Computed values

* IO3 (P-1): r²SCAN+D4 bulk modulus 45 GPa
* KTlS (P2_1/m): r²SCAN+rVV10 bulk modulus 21 GPa
* La3Mg4Si4 (Immm): DFT (r2SCAN) bulk modulus 65 GPa
* Nb2MoRu (Fm-3m): DFT (r2SCAN) bulk modulus 241 GPa
* MgAlCrO4 spinel (Imma): DFT (r2SCAN) bulk modulus 194 GPa
* CaNiO3 (P6_322): r²SCAN+U bulk modulus 121 GPa
* CaO: r²SCAN+rVV10 bulk modulus 120 GPa [experimental value: bulk modulus = 112 GPa (piston displacement)]
* α-LaB3O6: r²SCAN+rVV10 bulk modulus 135 GPa
* Mg2MnWO6 (P2_1/c): DFT (r2SCAN) bulk modulus 140 GPa
* Ca2Rh12Sn7 (P-6): DFT (r2SCAN) bulk modulus 145 GPa
* La4Ru2I (R-3m): r²SCAN+rVV10 bulk modulus 38 GPa
* Ti2Al4C5 (R-3m): DFT (r2SCAN) bulk modulus 200 GPa
* Ba2ZnV2O8 (P2_1/c): r²SCAN+U bulk modulus 66 GPa
* TiNb7Ga24 (P4/mmm): DFT (r2SCAN) bulk modulus 134 GPa
* Sr2Pd2In (C2/c): r²SCAN+rVV10 bulk modulus 58 GPa
* ErHf3N4 (Pm-3m): DFT (r2SCAN) bulk modulus 258 GPa
* PrPdHg5 (P4/mmm): DFT (r2SCAN) bulk modulus 64 GPa
* K4Sn3Se8 (Ccce): r²SCAN+rVV10 bulk modulus 20 GPa
* Ta3GaN (Cmcm): DFT (r2SCAN) bulk modulus 246 GPa
* Cr2SiB2 (Cmmm): DFT (r2SCAN) bulk modulus 291 GPa
* Hf3B4 (Immm): r²SCAN+rVV10 bulk modulus 226 GPa
* Ca2CeO4 (Pbam): DFT (r2SCAN) bulk modulus 112 GPa
* Eu3Tl2 (P4/mbm): r²SCAN+rVV10 bulk modulus 32 GPa
* Mn3Ru (Cmcm): DFT (r2SCAN) bulk modulus 126 GPa